Calculated properties

Task: estimate the DFT-PBEsol result for a neutral C interstitial in HfZr3 (Pmm2) (32-atom cell, Zr-rich).
Answer: formation energy -1.78 eV

Task: estimate the r2SCAN+D3(BJ) result for neutral Nb_W in NbW2Mo5 (I4/mmm) (32 atoms per supercell).
Answer: density of states within about 0.4 eV of the Fermi level 0.454 states/eV per atom

Q: What does AM05 give for Hf4ZnC2Sb (P-6m2)?
A: The density of states within about 0.4 eV of the Fermi level is 0.475 states/eV per atom.

Q: What does DFT-HSE06 give for the (100) Cd4MnS4Se surface (I-4) (film 9.2 angstroms in thickness)?
A: The net magnetic moment is 0.50 μB/atom.

Q: What does DFT-PBEsol give for Ta5Ga3 (I4/mcm)?
A: The density of states within about 0.4 eV of the Fermi level is 0.600 states/eV per atom.

Q: What does rVV10 give for Ge_Sb (3-fold site) in stibnite antimony trisulfide (Pnma) (substitution level 1/16)?
A: The substitution energy is 0.74 eV.

Task: estimate the DFT-r2SCAN result for the (010) Ca3Mg2In3 surface (Immm) (film 4.9 angstroms in thickness).
Answer: surface energy 0.51 J/m2

Task: estimate the DFT-r2SCAN result for CsK4H5 (C2/m).
Answer: formation energy -0.27 eV/atom

Q: What does DFT-HSE06 give for a (11-20) slab of FrCrSe2 (roughly 8 angstroms thick, using the ordered phase's crystallographic axes, outermost francium atoms replaced by cesium)?
A: The ionization energy is 3.77 eV.

Q: What does BEEF-vdW give for Ni3PtO8 (P-3m1)?
A: The formation energy is -0.61 eV/atom.

Q: What does DFT-HSE06 give for a neutral Ge-on-Sn antisite (site 3 of 3) in SnGeTe2 (C2) (36-atom cell, from the pure elements) (remark: doubtful: it includes the strain energy of another functional's geometry)?
A: The formation energy is 0.52 eV.

Task: estimate the DFT-PBEsol result for Nb substituting for Zr in Mg2ZrTiN4 (P2/m) (1 in 4).
Answer: substitution energy 0.95 eV

Q: What does vdW-DF3-opt1 give for Ca2CuAu (Cmmm)?
A: The volume is 21.9 Å³/atom.

Q: What does optB88-vdW give for the (010) surface of Ti2VN3 (P21/m) (4.4 Å film)?
A: The density of states within about 0.2 eV of the Fermi level is 0.665 states/eV per atom.

Q: What does rVV10 give for TaWV2S8 (Pmm2)?
A: The lattice constant a is 3.259 Å, the lattice constant b is 12.20 Å and the lattice constant c is 5.646 Å.

Q: What does MS0 give for the (10-11) Sr4S3 surface (R-3m) (film 3.6 angstroms in thickness)?
A: The density of states within about 0.2 eV of the Fermi level is 0.365 states/eV per atom.